Calculated properties

DFT (PBE) run on Al4P2AsSb (Pmm2), at 6 GPa finished: mean electron mass = 0.26 electron masses
r2SCAN meta-GGA run on Ga4 N1 P3 (P-4m2) finished: mean electron mass = 0.14 electron masses
DFT (PBEsol) run on C1 Cs1 N1 S1 (Pnma), +1.2% shear deformation between [010] and [001] finished: mean electron mass = 0.88 electron masses
LAK run on S2 Se2 Ti1 Zr1 (P3m1) (remark: doubtful: the gap is so narrow that the bands may be inverted) finished: mean electron mass = 0.60 electron masses
PBE+D3 run on In2AlGaO6 (indium aluminum gallium oxide) (R3), ε_biax = -2% in the (0001) plane finished: mean electron mass = 0.23 electron masses
DFT (PBE) run on LiNbO2 (lithium niobium oxide) (P6_3/mmc), uniaxially strained by -3.6% along [0001], zero transverse strain finished: mean electron mass = 1.56 electron masses
GLLB-SC run on Sb2 Se3 (Pnma), +1.5% uniaxial strain parallel to [010] (remark: doubtful) finished: mean electron mass = 0.49 electron masses [lab value: unstrained Sb2 Se3 (Pnma): electron mass = 2.2 m_e]
DFT (PBEsol) run on As1 I1 Na1 P1 (P4mm) finished: mean electron mass = 0.27 electron masses
PBE+D3(BJ) run on SnPtS4 (C2/m) finished: mean electron mass = 0.41 electron masses
GLLB-SC run on Li2Si2O5 (Ccc2) finished: mean electron mass = 0.60 electron masses
r2SCAN meta-GGA run on MgCd2S3 (magnesium cadmium sulfide) (P6_3mc) finished: mean electron mass = 0.19 electron masses
DFT (PBE) run on NaLaTi2O6 (sodium lanthanum titanium oxide) (Amm2), ε_biax = -1.2% in the (010) plane (remark: doubtful) finished: mean electron mass = 0.58 electron masses
DFT (PBE) run on ScYN2 (P3m1) finished: mean electron mass = 0.69 electron masses
DFT (PBE) run on HfSnCl8 (P2), -1.5% uniaxial strain along [100] (remark: doubtful) finished: mean electron mass = 3.31 electron masses
DFT (PBEsol) run on ordered Sn0.75Ge0.25O2 (P2), uniaxially strained by +2% along [010], zero transverse strain finished: mean electron mass = 0.16 electron masses
SCAN run on O8 Pb1 Si2 Sn1 (Imm2), external pressure of 5 GPa finished: mean electron mass = 0.26 electron masses